cubic Nb3Sn, zinc substitutional on tin (Zn(Sn)), 25% Zn-doped | AM05 | electronic density of states near the Fermi level (within about 0.4 eV): 1.253 states/eV per atom
Au4 K1 Sn2 [#140] | r2SCAN+rVV10 | electronic density of states near the Fermi level (within about 0.4 eV): 0.336 states/eV per atom
ThCr2Si2-type YIr2Si2 | DFT (PBE) | electronic density of states near the Fermi level (within about 0.4 eV): 0.319 states/eV per atom
C2 Zr3 [#167] | vdW-DF-C09 | electronic density of states near the Fermi level (within about 0.4 eV): 0.624 states/eV per atom
Ge2 Pd3 Si1 Ta1 Ti2 [#6] | DFT (PBEsol) | electronic density of states near the Fermi level (within about 0.4 eV): 0.570 states/eV per atom | energy of mixing ΔE_mix (reference states: Ti2TaPd3Ge3 and Ti2TaPd3Si3, both in space group Amm2): 0.869 meV/atom
ordered Zr0.5Ti0.5AlSb [#22], arsenic substitutional on antimony (As(Sb)), 25% As-doped | LAK | electronic density of states near the Fermi level (within about 0.4 eV): 0.403 states/eV per atom
C15 Mg2La [Fd-3m], Ag substituting for Mg, 1 in 16 | r2SCAN meta-GGA | electronic density of states near the Fermi level (within about 0.4 eV): 0.861 states/eV per atom
Hf1 Nb1 S4 [#164] | r2SCAN+rVV10 | electronic density of states near the Fermi level (within about 0.4 eV): 0.325 states/eV per atom
C1 N2 Nb3 [#187], neutral nitrogen vacancy (V(N)), cell size N_atoms = 24 | DFT (PBEsol) | electronic density of states near the Fermi level (within about 0.4 eV): 0.362 states/eV per atom
G-phase V6Ni16Si7, germanium substitutional on silicon (Ge(Si)) (site 2 of 2), site fraction 1/7 | optB86b-vdW | electronic density of states near the Fermi level (within about 0.4 eV): 0.957 states/eV per atom | spin polarization near the Fermi level: 16.69 % | total spin moment ms of the cell: 7.511 Bohr magnetons | maximum local spin moment: 0.938 Bohr magnetons
Co7 Ge6 Hf4 [#229], zirconium substitutional on hafnium (Zr(Hf)), 12.5% Zr-doped | DFT (PBE) | electronic density of states near the Fermi level (within about 0.4 eV): 0.495 states/eV per atom
C1 N1 Nb2 [#59], neutral carbon interstitial (C(i)), cell size N_atoms = 32 | r2SCAN meta-GGA | electronic density of states near the Fermi level (within about 0.4 eV): 0.367 states/eV per atom